| Formula | Space group | Case | Functional | Spin density integrated over the atom's Voronoi cell [electrons] |
|---|---|---|---|---|
| wurtzite AlN | P63mc | Mg on Al's site next to Si on Al's site, charge +1, spin 1/2, about C1 symmetry, nucleus: Al with 4 N at 1.86 to 1.91 Å, 1.9 Å from the atom with the most spin | r2SCAN on HSE06 geometries | -0.003 |
| HfSiO$_{4}$ (hafnium(IV) silicate) | I4$_{1}$/amd, tetragonal | nickel substituting for hafnium, charge -2, spin 1, about C2v symmetry, nucleus: Si with 4 O at 1.61 to 1.64 Å, 3.45 Å from the atom with the most spin, mean of 2 alike | r2SCAN on HSE06 geometries | 0.002 |
| monoclinic zirconium(IV) oxide | - | tantalum substituting for zirconium complexed with chlorine substituting for oxygen, charge 0, spin 1, on the O site with 3 Zr at a mean 2.09 Å, about C1 symmetry, nucleus: Cl with 1 Ta at 2.36 Å, 2 Zr at 2.44 to 2.61 Å and 3 O at 2.65 to 2.71 Å, part of the defect, 2.36 Å from the atom with the most spin | r2SCAN on HSE06 geometries | 0.056 |
| zinc-blende GaAs | F-43m | Si on Ga's site next to a vacancy of Ga, charge -1, spin 1/2, about C1 symmetry, nucleus: As with 3 Ga at 2.45 Å, with the most spin | PBEsol on HSE06 geometries | 0.284 |